First-principles data

| formula | space group | case | theory | shear modulus G [GPa] | E [GPa] |
|---|---|---|---|---|---|
| GdPd6Bi | Fm-3m | - | r2SCAN | 46 | 124 |
| Z-phase NbCrN | - | - | PBE | 161 | 406 |
| Ga3Cu2NiHf3 | P-62m | - | r2SCAN | 86 | 218 |
| CoFeO4H2 | P2_1/c | - | r²SCAN+rVV10 | 117 | 294 |
| Co2YSi | R-3m | - | PBE | 39 | 104 |
| rhombohedral silver bismuth selenide | - | - | r²SCAN+rVV10 | 22 | 60 |
| YCu2Si2 | I4/mmm | - | r2SCAN | 79.6 | 197 |
| beta-lithium gallate | - | - | r2SCAN | 50 | 129 |
| MgBi | P-3m1 | - | r²SCAN+rVV10 | 5 | 14 |
| Pb2Hf3C2 | R-3m | no spin | r2SCAN | 41 | 106 |
| GaVNi2 | Fm-3m | - | r2SCAN | 47 | 132 |
| Al2GeO5 | C2/c | - | r2SCAN | 138 | 347 |